In<sub>2</sub>SbBr in P-6m2, at 1.5 GPa by PBE+D3(BJ) → atomic volume 27.5 Å³ per atom
Pt<sub>3</sub>Zn<sub>2</sub>Al in P4/mmm by PW91 (remark: doubtful: it includes the strain energy of another functional's geometry) → formation enthalpy -0.72 eV per atom
Cu<sub>2</sub>HgTiS<sub>4</sub> in I-42m by SevenNet-l3i5 (machine-learned potential) → formation enthalpy -0.58 eV per atom
Ti2CN in Pmm2, +2.4% biaxial strain in the (100) plane by PBE → density of states N(E) averaged over approximately E<sub>F</sub> ± 0.2 eV 0.762 states/eV per atom, average band velocity magnitude at E<sub>F</sub> 2.141 10⁵ m/s, elastic strain energy 17.76 meV per atom, ⟨σ<sub>∥</sub>⟩ (tension positive) 10.86 GPa